Calculated properties

formula; case; functional; remark; result
gaseous Ru(tBu-amd)2(CO)2; tBu-amd: N,N'-di-tert-butylacetamidinato; PBE0-D3(BJ); -; "permanent electric dipole moment 2.65 D; HOMO energy, E_HOMO -5.44 eV; calculated frontier orbital energy gap 5.08 eV; zero-point vibrational energy (ZPVE) 1629.2 kJ/mol; standard molar entropy S°_m(298 K) 861 J/(mol K); ω of the strongest IR band (harmonic) 2048 cm⁻¹"
dissociative electron attachment to gas-phase BOCl yielding BO⁻ + Cl; -; PBE0-D3(BJ)//ωB97X-D3(BJ); not checked against measurements; E_th (thermochemical, 0 K) 2.75 eV
gas-phase ion-pair formation e⁻ + PhEt → C8H9⁺ (SMILES C[CH]c1ccccc1) + H⁻ + e⁻; parent molecule: ethylbenzene; ωB97M-V//ωB97X-D3(BJ); not checked against measurements; E_th (thermochemical, 0 K) 9.67 eV
gas-phase reaction WF5Cl → WF4Cl + F; -; a collision-limit estimate on ωB97M-V//PBE0-D3(BJ); not checked against measurements; "upper limit of log10 k∞ (k∞ in s⁻¹) at 200 °C -30.1; upper limit of log10 k∞ (k∞ in s⁻¹) at 300 °C -21.7; upper limit of log10 k∞ (k∞ in s⁻¹) at 400 °C -15.8"